{"formula": "yttrium zirconium arsenide Y4ZrAs5", "sg": "No. 87", "xc": "DFT (r2SCAN)", "bare conduction-electron plasma energy Ep [eV]": 3.31, "smallest principal Drude plasma energy ħω_p [eV]": 3.25, "lowest plasmon excitation energy [eV]": 16.74, "total solar absorptance of an opaque surface [%]": 62, "luminous transmittance T_lum for a 10 nm thin film [%]": 36, "width of the hyperbolic region [eV]": 0.00}